* NbMo5PtCu (Pmm2): HSE12s+SOC density of states within about 0.2 eV of the Fermi energy 0.818 states/eV per atom
* AsSBr (P-1), at 2 GPa: rVV10 volume 24 Å³/atom
* rhombohedral Sn3Si4C3 (R3m, #160): PET-OMat-S (machine-learned potential) bulk modulus 85 GPa
* monoclinic CrTa5 (C2/m, #12), -1% [001] uniaxial strain: r2SCAN density of states within about 0.2 eV of the Fermi energy 1.146 states/eV per atom, ΔE vs. the undeformed cell 1.016 meV per atom, uniaxial stress (+ tensile, − compressive) -1.854 GPa